DFT results

At the PBEsol level, tetragonal Bi₂SnHg (space group I-42d, tetragonal) shows a formation energy per atom of 0.1 eV per atom.

At the MS0 level, cubic GaRhRuZr (space group F-43m, cubic) shows a formation energy per atom of -0.9 eV per atom.

At the r2SCAN+rVV10 level, trigonal WHfSSe₃ (space group P3m1, trigonal) shows a formation energy per atom of -1.0 eV per atom.

According to HSE06, Os6AlSi (space group P4/mmm) has a formation energy per atom of 0.4 eV per atom.